RPBE on r2SCAN geometries gives gallium diffusing by the vacancy mechanism in niobium boride (NbB2) in P6/mmm (substituting for Nb, as a complex with a vacant Nb site) (remark: not checked against measurements; activation energies built on it missed their lab check) a migration barrier within the (001) plane of 4.44 eV, an upper-bound activation energy for migration in three dimensions of 7.76 eV and a highest saddle-point energy for solute jumps, relative to the most stable solute–vacancy pair of 4.44 eV. PBEsol on r2SCAN geometries predicts that Hf migration by the vacancy mechanism in NbC in Fm-3m (on Nb's site, paired with a vacancy of Nb) (remark: not checked against measurements; the ideal crystal is unstable in this method; activation energies built on it missed their lab check) has a migration barrier in all three dimensions of 5.40 eV and a highest saddle-point energy for solute jumps, relative to the most stable solute–vacancy pair of 5.40 eV. PBEsol on r2SCAN geometries predicts that hafnium diffusing by the vacancy mechanism in Os-Al compound OsAl in Pm-3m (starting from an Hf_Os–V_Os pair, whose minimum-energy arrangement puts Hf on the Al sublattice) (remark: not checked against measurements; an upper bound; activation energies built on it missed their lab check) has a migration barrier in all three dimensions of 3.50 eV and a highest saddle-point energy for solute jumps, relative to the most stable solute–vacancy pair of 1.87 eV. DFT-PBEsol predicts that diffusion of the O vacancy along the Σ5 (310)[001] symmetric tilt grain boundary in rock-salt MgO (net charge 0 e) (remark: the same calculation in r2SCAN missed its lab check; not relaxed in its magnetic state) has a diffusion barrier along [001] of 2.65 eV, a diffusion barrier along [1-30] of 2.95 eV, a minimum migration barrier over directions, relative to the bulk value of -1.59 eV and a migration barrier in the easiest direction minus the bulk's, plus the segregation energy of -2.20 eV. RPBE gives tantalum-vacancy-assisted migration of tantalum-site molybdenum in theta-NTa (path: the lowest for long-range travel within one plane) (remark: not checked against measurements) a migration barrier of 3.42 eV. PBEsol on r2SCAN geometries predicts that nickel diffusing interstitially in palladium silicide (Pd2Si) in P-62m (remark: not checked against measurements; the whole cell distorts, so it may depend on the cell's size) has a migration barrier within the (001) plane of 1.92 eV, a migration barrier in all three dimensions of 2.94 eV and a solution energy at the highest saddle point, relative to bulk Ni of 2.50 eV. DFT-r2SCAN gives vanadium diffusing interstitially in titanium aluminum nitride (Ti2AlN) in P6_3/mmc (remark: not checked against measurements) a migration barrier within the (001) plane of 0.37 eV, an upper-bound activation energy for migration in three dimensions of 5.77 eV and a solution energy at the highest saddle point, relative to bulk V of 3.40 eV. DFT-PBEsol predicts that aluminum diffusing interstitially in zircon-type O4SiZr (path: the lowest for long-range travel along one line, charge +3) (remark: not checked against measurements) has a migration barrier of 0.50 eV, a migration volume ΔVm = ∂Em/∂P of 2.4 Å^3, a ∂Em/∂ε_biax in the (001) plane, tensile strain positive of -78 meV/% and a strain coefficient of the migration energy under uniaxial tension along [100] of -37 meV/%. PBEsol on r2SCAN geometries gives calcium diffusing by the vacancy mechanism in ruthenium silicide (RuSi) in Pm-3m (substituting for Si, as a complex with a vacant Si site) (remark: not checked against measurements; activation energies built on it missed their lab check) a migration barrier in all three dimensions of 2.38 eV and a highest saddle-point energy for solute jumps, relative to the most stable solute–vacancy pair of 2.38 eV. PBEsol on r2SCAN geometries predicts that yttrium diffusing by the vacancy mechanism in niobium silicide (NbSi2) in P6_222 (substituting for Nb, as a complex with a vacant Nb site) (remark: not checked against measurements; an upper bound; activation energies built on it missed their lab check) has a diffusion barrier along [001] of 4.79 eV, an upper-bound activation energy for migration in three dimensions of 4.98 eV and a highest saddle-point energy for solute jumps, relative to the most stable solute–vacancy pair of 4.33 eV. DFT-PBEsol gives N_i migration along the (113) twin boundary of C54-phase TiSi2 (a shortest, c longest) (remark: not checked against measurements) a diffusion barrier along [1-10] of 2.02 eV, an in-plane migration barrier perpendicular to [1-10] of 2.15 eV, a minimum migration barrier over directions, relative to the bulk value of 1.21 eV and a migration barrier in the easiest direction minus the bulk's, plus the segregation energy of -0.77 eV. DFT-r2SCAN gives diffusion of the pair of substitutional O and a vacancy on N sites along the Σ3 (112)[1-10] symmetric tilt grain boundary in rock-salt TiN (remark: not checked against measurements) a diffusion barrier along [1-10] of 2.63 eV, a diffusion barrier along [11-1] of 3.93 eV, a minimum migration barrier over directions, relative to the bulk value of -0.77 eV and a migration barrier in the easiest direction minus the bulk's, plus the segregation energy of -1.93 eV. PBEsol on r2SCAN geometries predicts that lithium diffusing interstitially in iridium silicide (IrSi) in Pnma (short axis b, intermediate axis a, long axis c) (remark: not checked against measurements) has a diffusion barrier along [010] of 1.42 eV, a migration barrier within the (100) plane of 1.71 eV, a migration barrier in all three dimensions of 2.28 eV and a solution energy at the highest saddle point, relative to bulk Li of 1.94 eV. optB86b-vdW on r2SCAN geometries predicts that silver diffusing interstitially in titanium tantalum nitride (TiTaN2) in I4_1/amd (ordered phase of the alloy) (remark: not checked against measurements) has a diffusion barrier along [100] of 0.85 eV, a migration barrier in all three dimensions of 1.03 eV, a solution energy at the highest saddle point, relative to bulk Ag of 11.97 eV, an energy of the true interstitial relative to the lowest-energy configuration, in which it occupies a host site of 0.14 eV and a migration barrier for purely interstitial diffusion, without occupying a host lattice site of 0.71 eV. DFT-r2SCAN predicts that platinum diffusing interstitially in sinoite (N2OSi2) (path: the lowest for long-range travel along one line, charge 0) (remark: not checked against measurements) has a migration barrier of 0.77 eV. DFT-PBEsol gives diffusion of the pair of substitutional Cl and a vacancy on Si sites in bulk MnP-type NiSi (remark: not checked against measurements) a migration energy of 1.47 eV.